DFT results

* ZrPdSi (Pnma), (112) slab: PBEsol workfunction 4.3 eV
* HfMoZn4 (F-43m), (100) slab: r²SCAN workfunction 4.3 eV
* Na2GeTeO6 (P-31c), (0001) surface: r²SCAN specific surface energy 0.4 J m⁻²
* YWC2 (Pnma): r²SCAN total magnetic moment per atom 0.0 μB/atom
* Sr2Bi2S5 (P-3m1): r2SCAN+rVV10 calculated minimum direct energy gap 1.40 eV
* Ba3GeO5 (I4/mcm): r2SCANh calculated minimum direct energy gap 4.50 eV, theoretical density 6.05 g/cc, energy above the convex hull of competing phases -9 meV/atom [experiment: Ba3GeO5 (tetragonal): density = 5.79 g/cm³]
* Sr2Ge (Pnma), start: r²SCAN: GW (G0W0@r2SCAN) calculated VBM–CBM gap 0.9 eV
* GdAg3Se3 (R-3): r²SCAN formation energy per atom -0.8 eV atom⁻¹
* CsBi4Se7 (C2/m), (51-2) slab: r²SCAN specific surface energy 0.2 J m⁻²
* AgCdInSe3 (Cc): r2SCAN+rVV10 incompressibility 53 GPa
* SrMn4O8 (P21/c): r²SCAN (remark: the magnetic order is undecided) total magnetic moment per atom 0.2 μB/atom
* RuGa2 (Fddd): the study of doping limits (r2SCAN, against HSE06's band edges) E_CBM − E_pin for n-type doping 0.12 eV, p-type doping limit above the VBM -1.07 eV, min(n-type doping limit below CBM, p-type doping limit above VBM) -1.07 eV
* Al15Sn8TcO32 (P1): r²SCAN formation energy per atom -2.6 eV atom⁻¹
* CdBeSe2 (Pna21): HSE06 calculated minimum direct energy gap 2.86 eV
* LaMg4Cu2 (P42/mnm), (111) surface: r²SCAN specific surface energy 1.0 J m⁻²
* LuBi16Mg7O48 (Fmmm): r2SCANh formation energy per atom -1.4 eV atom⁻¹